tetragonal Ag3Te (I4/mmm), (100) face, thickness t = 4.3 Å; HSE06 (remark: doubtful: it includes the strain energy of another functional's geometry); surface energy 0.46 J/m2
monoclinic NbW4Mo (C2/m), (100) face, thickness t = 15.5 Å; LDA (remark: doubtful: it includes the strain energy of another functional's geometry); surface energy 3.78 J/m2
tetragonal V5Mo4 (I4/mmm), (110) face, thickness t = 6.4 Å; r²SCAN+D3(BJ)-ATM; surface energy 3.23 J/m2
tetragonal CaPdAgSi2 (I-4m2), (100) face, thickness t = 4.2 Å; r2SCAN; surface energy 1.06 J/m2
rhombohedral Y2Pt6P (R-3m), (0001) face, thickness t = 5.7 Å; r2SCAN; surface energy 1.08 J/m2
monoclinic Sc2InN3 (C2/c), (010) face, thickness t = 4.8 Å; r²SCAN+rVV10 (remark: doubtful: it includes the strain energy of another functional's geometry); surface energy 2.69 J/m2
orthorhombic MnPt2Zn8 (Immm), (010) face, thickness t = 7.0 Å; HSE06 (remark: not the ground state; doubtful: it includes the strain energy of another functional's geometry); surface energy 0.79 J/m2
CsCo2P2 (I4/mmm), (100) surface, 7.3 Å film; r2SCAN; surface energy 0.97 J/m2
tetragonal TaNbSn (I4mm), (110) face, thickness t = 12.4 Å; PBEsol; surface energy 1.81 J/m2
tetragonal NbRh8 (I4/mmm), (001) face, thickness t = 3.8 Å; PBEsol; surface energy 2.83 J/m2
cubic Pd2Ni6N (Fm-3m), (111) face, thickness t = 16.9 Å; r2SCAN; surface energy 1.91 J/m2
trigonal ZrNbCAs (P-3m1), (11-20) face, thickness t = 6.7 Å; optB88-vdW (remark: doubtful: it includes the strain energy of another functional's geometry); surface energy 2.34 J/m2
Ir2Sn3 (C2/c), (110) surface, 10.3 Å film; HSE06 (remark: doubtful: it includes the strain energy of another functional's geometry); surface energy 1.33 J/m2
cubic ScPtPdIn (F-43m), (110) face, thickness t = 6.9 Å; HISS+SOC (remark: doubtful: it includes the strain energy of another functional's geometry); surface energy 1.31 J/m2
hexagonal La2RuIr3 (P63/mmc), (10-10) face, thickness t = 9.4 Å; PET-OMat-S (machine-learned potential); surface energy 1.28 J/m2
rhombohedral Pd3NiSb8 (R-3), (0001) face, thickness t = 7.4 Å; SevenNet-0 (machine-learned potential); surface energy 0.48 J/m2